Computed values

Formula; System; Functional; Remark; Result
Br–Re pair (neutral atoms, isolated); lowest electronic state found, positive if the Re end is positive; scalar-relativistic r²SCAN; -; "dipole at 1.4 Å internuclear separation -0.66 D; dipole at 1.5 Å internuclear separation -0.19 D; dipole at 1.6 Å internuclear separation 0.41 D; dipole at 1.8 Å internuclear separation 0.65 D; dipole at 2 Å internuclear separation 1.04 D; dipole at 2.2 Å internuclear separation 1.59 D"
gaseous Ni(CH3N(CH3)CH2C(CH3)O)(dmap); dmap: 1-dimethylamino-2-propoxide; ωB97X-D3(BJ); -; permanent electric dipole moment (μ) 7.06 D
gaseous ZrF4(CO); name: carbonyltetrafluorozirconium; ωB97M-V without VV10//ωB97X-D3(BJ); -; magnitude of the dipole moment 2.30 D
gaseous Be2B4H16, the dimer of Be(BH4)2; from the crystal with space group I41cd, 8 formula units per primitive cell; rev-vdW-DF2; -; "net dipole moment 1.78 D; lowest ω_harm 70 cm-1"
gaseous RuH(OSiF(OSiH3)2)(C2H5)Cp(CO); -; ωB97X-D3(BJ); a species has a lower, rearranged form; permanent electric dipole moment (μ) 6.20 D
an isolated pair of neutral Cr and Lu atoms; lowest electronic state found, positive if the Lu end is positive; scalar-relativistic r²SCAN; -; "dipole at 0.7 Å internuclear separation -1.92 D; dipole at 0.8 Å internuclear separation -1.35 D; dipole at 0.9 Å internuclear separation -0.84 D; dipole at 1 Å internuclear separation -0.66 D; dipole at 1.1 Å internuclear separation -0.47 D; dipole at 1.2 Å internuclear separation -0.52 D"
gaseous AlCl(NHMe); name: chloro(methylamido)aluminium; ωB97M-V without VV10//ωB97X-D3(BJ); -; magnitude of the dipole moment 2.34 D
gaseous Ru(dmpd)2; dmpd: 2,4-dimethylpentadienyl; ωB97X-D3(BJ); -; permanent electric dipole moment (μ) 2.13 D
gaseous AlH2(AsH3); name: (arsine)dihydridoaluminium; ωB97M-V without VV10//ωB97X-D3(BJ); -; magnitude of the dipole moment 3.45 D
gaseous TiCl4(NH2Me); -; PBE0-D3(BJ); -; "magnitude of the dipole moment 5.27 D; HOMO eigenvalue -8.68 eV; computed ε_LUMO − ε_HOMO 5.38 eV; E_ZPVE 193.9 kJ mol⁻¹; absolute entropy at 298 K (standard state) 438 J/(mol K); harmonic IR peak position of the most intense band 463 cm-1"
gaseous In(SH)2; name: bis(sulfanyl)indium; ωB97M-V without VV10//ωB97X-D3(BJ); -; magnitude of the dipole moment 2.67 D
gaseous RuH(OSi(OH)3)(C6H6); -; ωB97X-D3(BJ); -; permanent electric dipole moment (μ) 3.69 D
gaseous GaH2Cl; name: chlorodihydridogallium; ωB97M-V without VV10//ωB97X-D3(BJ); -; magnitude of the dipole moment 2.03 D
gaseous Ti(nPr)(NMe2)3; -; PBE0-D3(BJ); -; "magnitude of the dipole moment 1.27 D; HOMO eigenvalue -6.07 eV; computed ε_LUMO − ε_HOMO 5.65 eV; E_ZPVE 886.0 kJ mol⁻¹; absolute entropy at 298 K (standard state) 606 J/(mol K); harmonic IR peak position of the most intense band 2972 cm-1"
gaseous RhCl(PF3)2; -; PBE0-D3(BJ); -; "μ_D 2.56 D; energy of the highest occupied molecular orbital (HOMO) -7.61 eV; computed HOMO–LUMO separation 4.24 eV; zero-point energy, E_ZPE 61.2 kJ mol⁻¹; standard molar entropy S°_m(298 K) 467 J/(mol K)"
gaseous Zn(OiPr)2; -; PBE0-D3(BJ); -; "magnitude of the dipole moment 1.53 D; HOMO eigenvalue -7.41 eV; computed ε_LUMO − ε_HOMO 6.80 eV; E_ZPVE 513.1 kJ mol⁻¹; absolute entropy at 298 K (standard state) 463 J/(mol K); harmonic IR peak position of the most intense band 1193 cm-1"